DFT results

compound & space group & method & remark & energy of formation [eV/atom] \\
\hline
Rb2CrBr4 & I4/mmm & LDA & doubtful: it includes the strain energy of another functional's geometry & -1.5 \\